First-principles data

Calculations on Ga on the Si site in reidite (O4SiZr) (1 in 10) with r2SCAN meta-GGA yield a total magnetic moment per cell of 1 μB and a maximum site-projected spin moment of 0.076 μB.